| compound | system | functional | r_As-C of the bond to be broken, before breaking [Å] |
|---|---|---|---|
| otherwise clean AlAs(001)-c(4×4)β | reaction CH3* → CH3(g) (desorption of a radical) at a surface As atom, a neighbouring As bears nothing, the dimer is the middle one of its block, 1.28 nm² cell | r2SCAN+rVV10 | 1.96 |